DFT results

a-SiO2 (4.1 OH/nm²), reaction O-H* + Ru(EtCp)(NC4H4) → O-Ru(EtCp)* + pyrrole (Ru(EtCp)(NC4H4) = (ethylcyclopentadienyl)(pyrrolyl)ruthenium), 1.45 nm² cell, gas at 10 Pa
functional: transition-state theory on HSE06-D3(BJ)//r²SCAN+rVV10
remark: r2SCAN+rVV10 missed its lab check on sticking probabilities; a lower path may exist; an upper limit; one patch of a glass that a learned potential made; the slab has a lower form
log₁₀ of the net reaction rate per surface site (s⁻¹) at 150 °C, side reactions ignored: -5.8
log₁₀ of the net reaction rate per surface site (s⁻¹) at 250 °C, side reactions ignored: -1.4
log₁₀ of the net reaction rate per surface site (s⁻¹) at 350 °C, side reactions ignored: -0.3
log₁₀ of the net reaction rate per surface site (s⁻¹) at 450 °C, side reactions ignored: 0.0

a-Si3N4 slab terminated by NH2 (4.3 nm⁻²) and NH (4.3 nm⁻²), reaction N-H* + HfCp(NMe2)3 → N-Hf(C5H5)(NMe2)2* + HNMe2 (HfCp(NMe2)3 = (cyclopentadienyl)tris(dimethylamido)hafnium) at a full inhibitor layer of benzotriazole (bound by benzotriazole + NH2* → C6H4N3* + NH3; 3.4 per nm²), 1.16 nm² cell, gas at 10 Pa
functional: transition-state theory on rev-vdW-DF2//r²SCAN+rVV10
remark: not checked against measurements; from a constrained structure, not a true saddle; its edge-sharing tetrahedra may be unusually reactive; one patch of a glass that a learned potential made; the final products' energy is unknown; the slab has a lower form; with estimated vibrations
log₁₀ of the net reaction rate per surface site (s⁻¹) at 150 °C, side reactions ignored: -64.4
log₁₀ of the net reaction rate per surface site (s⁻¹) at 250 °C, side reactions ignored: -52.9
log₁₀ of the net reaction rate per surface site (s⁻¹) at 350 °C, side reactions ignored: -45.1